{"formula": "the gas-phase dissociation ScCl3(OMe2) → ScCl3 + Me2O", "xc": "B2GP-PLYP-D3(BJ)//ωB97X-D3(BJ)", "remark": "not checked against measurements", "BDE at 0 K [eV]": 1.60}
{"formula": "neutral N atom interacting with a neutral Br atom in vacuum", "case": "lowest electronic state found, relative to the separate atoms", "xc": "scalar-relativistic r2SCAN", "remark": "not checked against measurements", "interatomic potential at 0.4 Å [eV]": 990.6, "interatomic potential at 0.45 Å [eV]": 712.9, "interatomic potential at 0.5 Å [eV]": 525.4, "interatomic potential at 0.6 Å [eV]": 305.0, "interatomic potential at 0.7 Å [eV]": 186.5, "interatomic potential at 0.8 Å [eV]": 113.3}
{"formula": "body-centered cubic Ta", "xc": "RPBE + Boltzmann transport with electron-phonon scattering", "phonon-limited electrical resistivity at 295 K [μΩ cm]": 14.0, "λ_mfp at 295 K, from ρλ/ρe-ph [nm]": 3.14}
{"formula": "TiBr₄ adsorbate on the silicon-terminated (111) face of C54-structured TiSi₂ already covered by 8.8 additional silicon atoms per square nanometer", "case": "1.36 nm² cell", "xc": "rev-vdW-DF2", "remark": "this method missed its lab check on clean surfaces; an adsorbed state may be short-lived", "adsorption energy difference from the bare surface (positive if weaker) [eV]": 0.32}
{"formula": "β-Si₃N₄(0001) surface terminated with 6.0 NH₂ and 6.0 NH per nm²", "case": "band of the C-H stretch of CH3 bonded to N (mixed with the symmetric C-H stretch of CH3 bonded to N; the 3rd highest in wavenumber of 3 such; 2 modes per cell) at the reacting site after the step N-H* + Hf(NMe2)4 → N-Hf(NMe2)3* + HNMe2, 1.5 nm² cell", "xc": "DFT (PBEsol)", "remark": "not checked against measurements; the product may have lower forms", "IR band intensity per simulation cell (electric field along the surface normal) [km/mol]": 6.2}
{"formula": "NH₂(ads) on TiN(111) with NH termination, one NH on every next nitrogen lattice site", "case": "coverage 1.08 per nm², reacted: NH3 (with H from the surface, unbound)", "xc": "rev-vdW-DF2", "remark": "not checked against measurements; an idealized termination; other products may be lower", "reactive adsorption energy from the gas (negative if exothermic) [eV]": -2.35}
{"formula": "gas-phase dissociation BMe(NH2)2 → B(NH2)2 + CH3", "xc": "r2SCAN-D4//ωB97X-D3(BJ)", "remark": "not checked against measurements", "BDE at 0 K [eV]": 4.10}
{"formula": "the reaction Ni(dmap)* + H* → Ni* + Hdmap* on Si-terminated NiSi2(111)", "case": "Hdmap: 1-dimethylamino-2-propanol, dmap: 1-dimethylamino-2-propoxide", "xc": "r2SCAN+rVV10//rev-vdW-DF2", "remark": "this method puts whole depositions too far uphill", "ΔE_rxn (species adsorbed separately) [eV]": 1.45}
{"formula": "gaseous SbHF2", "case": "name: difluorohydridoantimony", "xc": "CCSD(T)//ωB97X-D3(BJ)", "remark": "not checked against measurements", "ionization energy without geometry relaxation [eV]": 10.89, "IP_ad (cation rearranges during geometry optimization) [eV]": 9.31, "EA_ad [eV]": 1.01, "vertical detachment energy of the anion [eV]": 2.81}
{"formula": "aqueous-phase silicon–nitrogen bond hydrolysis assisted by H₂SO₄ in silicon nitride modeled as the Si(NHSiH₃)₂F-NHSiH₃ cluster", "case": "3 further explicit waters, etchant at 1 mol/L, its parts already together, associative path", "xc": "LC-ωPBE-D3(BJ)/SMD//B3LYP-D4", "remark": "this method missed its lab check; no saddle was found, so a constrained structure stands in for it", "G(TS1) − G(separated reactants) for Si–O formation at 25 °C [kJ mol⁻¹]": 39.9}
{"formula": "the reaction SiF2* → SiF* + F* on Si-terminated hexagonal MoSi2(10-11)", "xc": "r2SCAN+rVV10//rev-vdW-DF2", "remark": "the same calculation in rev-vdW-DF2 missed its lab check", "activation energy (Ea) relative to the adsorbed reactant state [eV]": 0.34, "ETS − E(gas-phase reactant) [eV]": -2.23}
{"formula": "gas-phase reaction Zr(N(CH3)2)3Cp → Zr(N(CH3)2)2Cp + N(CH3)2", "xc": "optB88-vdW//PBE0-D3(BJ)", "remark": "not checked against measurements", "molar reaction enthalpy at 298 K [kJ mol⁻¹]": 344.0}
{"formula": "gaseous HfCl3", "case": "10 Pa in 100 Pa of N2", "xc": "unimolecular rate theory on PBE0-D3(BJ)", "remark": "the same calculation in ωB97M-V missed its lab check on main-group rates", "log10(k_max / s⁻¹) for total one-step unimolecular decomposition at 100 °C, with k_max an upper bound": -56.0, "log10(k_max / s⁻¹) for total one-step unimolecular decomposition at 200 °C, with k_max an upper bound": -41.4, "log10(k_max / s⁻¹) for total one-step unimolecular decomposition at 300 °C, with k_max an upper bound": -31.9, "log10(k_max / s⁻¹) for total one-step unimolecular decomposition at 400 °C, with k_max an upper bound": -25.3}
{"formula": "gas-phase reaction SnMe3(vinyl) → SnHMe3 + C2H2", "xc": "transition-state theory on r2SCAN-D4//PBE0-D3(BJ)", "remark": "not checked against measurements", "log10 of the HPL rate constant k∞ in s⁻¹ at 200 °C": -20.4, "log10 of the HPL rate constant k∞ in s⁻¹ at 300 °C": -14.4, "log10 of the HPL rate constant k∞ in s⁻¹ at 400 °C": -10.2}
{"formula": "Cl on S's site beside Cl on S's site in the same plane in free-standing monolayer 2H-WS2", "xc": "rev-vdW-DF2", "remark": "a lower bound, as the guest's own compounds aren't counted; not checked against measurements", "neutral-state formation energy, W-rich, relative to Cl₂ gas for Cl [eV]": 0.15, "neutral-state formation energy, S-rich, relative to Cl₂ gas for Cl [eV]": 2.64}
{"formula": "an isolated pair of neutral Te and Ba atoms", "case": "lowest electronic state found, spin-unrestricted", "xc": "scalar-relativistic r2SCAN", "mean-square total spin ⟨S²⟩ at a distance of 2.4 Å": 0.00, "mean-square total spin ⟨S²⟩ at a distance of 2.6 Å": 0.00}